When Ba4Sc2Si2O11 (R-3m) (ion: H, by: interstitial, directions: 1) is calculated with HSE06 (on a learned potential's structures, which DFT didn't relax again where its forces were small, with any size correction from that potential's own relaxations, and in HSE06's lattice), the HSE06 diffusion barrier for interstitial hydrogen along the most favourable path is 0.65 eV. When Ca2In2O5 (Pnma) is calculated with HSE06 (on a learned potential's structures, which DFT didn't relax again where its forces were small, with any size correction from that potential's own relaxations, and in HSE06's lattice), the HSE06 diffusion barrier for interstitial hydrogen along the most favourable path is 0.48 eV.